Within r²SCAN with semicore states, a Ga atom (bonded to 4 O at 1.84 to 1.87 Å) (the lower in coupling of 2 such) in amorphous InGaZnO<sub>4</sub> with a low mass density of 5.53 g cm⁻³ (melt-quench model no. 4, without defects) (remark: such values missed their lab check; a learned potential made the glass) is found to have a ⁷¹Ga quadrupolar coupling constant C_Q of -13.0 MHz.